LuScAl$_2$O$_6$ [#146] / PBEsol / formation energy: -3.32 eV per atom
Ti2GaN [R-3m] / r2SCAN / formation energy: -1.28 eV per atom
LuSbS [#139] / HSE06 / formation energy: -1.41 eV per atom
Li$_2$HfZn$_2$In [#139] / r2SCAN+SOC / formation energy: -0.19 eV per atom
Cu2ZnGeS2Se2 [Fmm2] / r2SCAN+D3(BJ)-ATM / formation energy: -0.51 eV per atom
ThCr2Si2-type BaRu$_2$As$_2$ / optB86b-vdW / formation energy: -0.67 eV per atom
Hf$_5$Al [#65] / PET-MAD-S 1.6 (machine-learned potential) / formation energy: -0.12 eV per atom
Li$_4$OI$_2$ [#139] / LDA (remark: doubtful: it includes the strain energy of another functional's geometry) / formation energy: -1.75 eV per atom
Bi2SO6 [Ccce] / LDA (remark: doubtful: it includes the strain energy of another functional's geometry) / formation energy: -1.72 eV per atom
CaLaS2F [P4/nmm] / r2SCAN+SOC / formation energy: -2.89 eV per atom
TaZr$_2$ [#65] / r2SCAN+D3(BJ) / formation energy: 0.20 eV per atom
Zn$_2$CoSn [#194] / MACE-MPA-0 (machine-learned potential) / formation energy: -0.01 eV per atom